Calculated properties

Formula; Symmetry; Functional; Remark; Result
Be2SnGeP4; I-4; r2SCAN; -; "density 3.70 g/cm³; energy above competing phases 14 meV/atom; cohesive energy 3.84 eV/atom"
orthorhombic CGaZr3(010); Cmcm; r2SCAN; on (010), next to Zr; energy of H2O's fragments side by side in r2SCAN -2.62 eV
monoclinic NiO6Si2Zn; C2/c; r2SCAN+U, with HSE06's ε∞; -; static dielectric constant 7.1
cubic C2N4Si; Pn-3m; G0W0@r2SCAN; -; "calculated least direct gap by G0W0 with spin-orbit coupling 6.99 eV; calculated excess of the least direct gap over the band gap by G0W0 with spin-orbit coupling 0.00 eV"